DFT results

crystal & symmetry & method & result \\
\hline
monoclinic Ca2Mg3CdNiS7 & Pc & r2SCAN & mass density 2.85 g/cm³; E_compound − E_competing phases 136 meV/atom; atomisation energy per atom 4.02 eV per atom \\
cubic lead platinum oxide PbPtO3 & Fd-3m & r2SCAN & mass density 10.86 g/cm³; E_compound − E_competing phases 113 meV/atom; atomisation energy per atom 4.23 eV per atom; DOS at the Fermi level 0.50 per eV per atom \\
orthorhombic chromium boride Cr8B & Pmmn & r2SCAN & mass density 6.65 g/cm³; E_compound − E_competing phases 10 meV/atom; atomisation energy per atom 3.87 eV per atom; DOS at the Fermi level 0.23 per eV per atom \\
tetragonal Sr2TiSiO6 & I4_1/amd & r2SCAN & mass density 5.32 g/cm³; E_compound − E_competing phases 127 meV/atom; atomisation energy per atom 6.22 eV per atom \\